First-principles data

CdUO₄ (Cmmm), +1.6% uniaxial strain parallel to [001] by SCAN → E_strain 3.339 meV/atom, longitudinal stress in uniaxial tension (+) or compression (−) 4.215 GPa
Ga4SnSb2Te (Fmm2), +1.6% biaxial strain in the (001) plane by r²SCAN → E_strain 3.296 meV/atom, average in-plane stress (σ_xx + σ_yy)/2 (tensile > 0) 1.144 GPa
MgSn5Se6 (C2/m), +3.6% shear strain between [100] and [010] by SOGGA → E_strain 3.129 meV/atom, shearing stress (τ) 1.105 GPa
Mg14Si5O24 (Pbam), +2% biaxial strain in the (001) plane by PET-MAD-S 1.6+D3(BJ) (machine-learned potential) → E_strain 8.086 meV/atom, average in-plane stress (σ_xx + σ_yy)/2 (tensile > 0) 6.509 GPa
Au₂RbPSe₄ (I222), (001) biaxial strain, ε = +1.5% by PET-MAD-S 1.6 (machine-learned potential) → E_strain 2.006 meV/atom, average in-plane stress (σ_xx + σ_yy)/2 (tensile > 0) 0.725 GPa
antiperovskite Co₃FeN, -1.2% uniaxial strain parallel to [110] by PET-OMat-S (machine-learned potential) → E_strain 1.009 meV/atom, longitudinal stress in uniaxial tension (+) or compression (−) -2.513 GPa
BiSbO₂Se (Cmmm), (001) biaxial strain, ε = -1.5% by MS1 → E_strain 5.110 meV/atom, average in-plane stress (σ_xx + σ_yy)/2 (tensile > 0) -2.747 GPa
CdLaAu2Zn2 (P-3m1), +2.25% uniaxial strain along [11-20], other dimensions held by SevenNet-0 (machine-learned potential) → E_strain 3.688 meV/atom, longitudinal stress in uniaxial tension (+) or compression (−) 2.400 GPa
Nb₃Ta₅ (P4/mmm), (001) biaxial strain, ε = +1.5% by SOGGA (remark: doubtful) → E_strain 6.273 meV/atom
SiN₂ (Pa3̄), -2.4% uniaxial strain parallel to [001] by mBEEF → E_strain 10.87 meV/atom, longitudinal stress in uniaxial tension (+) or compression (−) -19.35 GPa
AlTiO₃ (R3̄), +1.5% equibiaxial strain in (0001), other strain components zero by MACE-MPA-0 (machine-learned potential) → E_strain 6.639 meV/atom, average in-plane stress (σ_xx + σ_yy)/2 (tensile > 0) 7.062 GPa
Ti3Al (P63/mmc), -1.2% biaxial strain in the (10-10) plane by r2SCAN-L → E_strain 4.299 meV/atom, average in-plane stress (σ_xx + σ_yy)/2 (tensile > 0) -2.999 GPa
GeSi5 (C222), +1.5% biaxial strain in the (001) plane by Tersoff (force field) → E_strain 4.044 meV/atom, average in-plane stress (σ_xx + σ_yy)/2 (tensile > 0) 2.092 GPa
Sn₂Te₃ (R3̄m), +3.6% equibiaxial strain in (0001), other strain components zero by DFT-LDA (remark: doubtful) → E_strain 25.05 meV/atom
MoW (Cmm2), (001) biaxial strain, ε = +1% by EAM (force field) → E_strain 4.841 meV/atom, average in-plane stress (σ_xx + σ_yy)/2 (tensile > 0) 4.811 GPa
Zn₃Pt₄Mg (I4/mmm), +2.4% equibiaxial strain in (100), other strain components zero by r²SCAN (remark: doubtful) → E_strain 18.38 meV/atom
orthorhombic SiS2 (Ibam), +2% uniaxial strain along [001], other dimensions held by MACE-MPA-0+D3(BJ) (machine-learned potential) → E_strain 3.740 meV/atom, longitudinal stress in uniaxial tension (+) or compression (−) 2.462 GPa
Al₄InN₂P₃ (R3m), (0001) biaxial strain, ε = +1% by optPBE-vdW → E_strain 2.063 meV/atom, average in-plane stress (σ_xx + σ_yy)/2 (tensile > 0) 1.908 GPa
Sr4CuAg3Zn2 (Cm), -1% biaxial strain in the (001) plane by PET-OMat-S (machine-learned potential) → E_strain 1.093 meV/atom, average in-plane stress (σ_xx + σ_yy)/2 (tensile > 0) -0.610 GPa
PdMn₂Hf₃ (P4/mmm), (110) biaxial strain, ε = -2% by r²SCAN (remark: doubtful) → E_strain 12.04 meV/atom
IrMn7 (Fm-3m), -0.5% uniaxial strain along [001] by MACE-MPA-0 (machine-learned potential) → E_strain 0.111 meV/atom, longitudinal stress in uniaxial tension (+) or compression (−) -0.593 GPa
SnSi4Ge5 (Imm2), +4.5% shear strain between [100] and [001] by MACE-MPA-0 (machine-learned potential) → E_strain 6.580 meV/atom, shearing stress (τ) 2.027 GPa
Li₃SbS₃ (R3̄), (0001) biaxial strain, ε = -1% by MACE-MPA-0 (machine-learned potential) → E_strain 0.758 meV/atom, average in-plane stress (σ_xx + σ_yy)/2 (tensile > 0) -0.611 GPa
NbZrRuN₂ (R3m), -2% uniaxial strain parallel to [0001] by MACE-MPA-0 (machine-learned potential) → E_strain 3.861 meV/atom, longitudinal stress in uniaxial tension (+) or compression (−) -4.918 GPa